SG4 predicts that a neutral La vacancy (site 3 of 5) in La12Y3Sc [P4/mmm] (32-atom cell) has a mean density of states in a window of roughly ±0.4 eV centred on E_F of 1.560 states/eV per atom. r²SCAN predicts that monoclinic Cd3S2O [Cc, No. 9] has a CBM effective mass of 0.13 m_e. rev-vdW-DF2 predicts that tetragonal Sc2ZrZn [P4/mmm, No. 123] has a mean density of states in a window of roughly ±0.4 eV centred on E_F of 1.087 states/eV per atom. r2SCAN+rVV10 predicts that cubic Mo3Co2N [P4_132, No. 213] has a mean density of states in a window of roughly ±0.4 eV centred on E_F of 0.812 states/eV per atom, a spin polarisation of the electronic states near the Fermi level of -46.15 % and a maximum local spin moment of 1.629 Bohr magnetons. r²SCAN predicts that AgAuCu2F12 [C2] (remark: doubtful: two programs disagree under PBEsol) has a mean Ag–neighbor distance (6 nearest neighbors) of 2.070 angstrom. HSE06 predicts that a substitutional Al impurity at the Pt site (site 2 of 3) in orthorhombic Y2Pt4NiGa3 [C222, No. 21] (1/12 substitution) has a mean density of states in a window of roughly ±0.4 eV centred on E_F of 0.413 states/eV per atom. optPBE-vdW predicts that a substitutional As impurity at the S site (site 3 of 4) in orthorhombic Pb5Sn3S4Se4 [Pmm2, No. 25] (25% As-doped) has a calculated occupied-unoccupied gap of 0.000 eV. SCAN+rVV10 predicts that a neutral O interstitial in orthorhombic AuAg14Bi [Amm2, No. 38] (32-site supercell) has a mean density of states in a window of roughly ±0.4 eV centred on E_F of 0.278 states/eV per atom. GGA-PBEsol gives Rh substituting for Os in Cs2OsZnC6N6 [Fm-3m] (1 in 4) a net μ_spin per cell of 0.998 Bohr magnetons and a maximum local spin moment of 0.494 Bohr magnetons. SevenNet-l3i5+D3(BJ) (machine-learned potential) predicts that wolframite-type gallium tantalate has an E_f of -2.46 eV per atom. r2SCAN+SOC predicts that the (110) facet of tetragonal BaLa3 [P4/mmm, No. 123] (film 13.1 angstroms in thickness) has a surface energy γ of 0.56 J/m2. GGA-PBEsol gives the (11-20) surface of Au4In2Sb [R-3m] (9.0 Å film) a mean density of states in a window of roughly ±0.2 eV centred on E_F of 0.350 states/eV per atom.